crystal	space group	case	theory	⁶⁹Ga quadrupole coupling constant [MHz]	quadrupole asymmetry parameter	local spin population from Voronoi analysis [electrons]	Ns↑ − Ns↓ in the atom's PAW sphere [electrons]	p-orbital spin population in the atom's PAW sphere [electrons]	Nd↑ − Nd↓ in the atom's PAW sphere [electrons]
wurtzite GaN	P63mc	Fe on Ga's site next to Sn on Ga's site, charge +1, spin 5/2, about Cs symmetry, nucleus: Ga with 4 N at 1.94 to 1.95 Å, 3.19 Å from the atom with the most spin, mean of 2 alike	HSE06	-2.67	0.53	0.009	0.002	0.004	0.004